Calculated properties

Calculations on As₂Te₂S (401) (C2/m) with r2SCAN+rVV10 yield a surface energy per unit area of 0.21 J/m^2.

Calculations on Au₈Sr₃ (114) (Immm) with DFT (r2SCAN) yield a surface energy per unit area of 0.61 J/m^2.

Calculations on Zr₃MgO (011) (Cmcm) with DFT (r2SCAN) yield a surface energy per unit area of 1.70 J/m^2.

With r2SCAN+rVV10, we obtain for the (101) surface of HgSbAs (I212121) a surface energy per unit area of 0.45 J/m^2.

Calculations on Mo₃Ni₂O₈ (0001) (P6₃mc) with r2SCAN+U (remark: may be polar) yield a surface energy per unit area of 1.11 J/m^2.

Calculations on InSbTe₃ (011̄8) (R3m) with r2SCAN+rVV10 yield a surface energy per unit area of 0.34 J/m^2.

With r2SCAN+U, we obtain for CrMgBaF₇ (101̄) (P2₁/c) a surface energy per unit area of 0.63 J/m^2.

With DFT (r2SCAN), we obtain for Zn₂PdLi₆ (123̄2) (R3̄m) a surface energy per unit area of 0.73 J/m^2.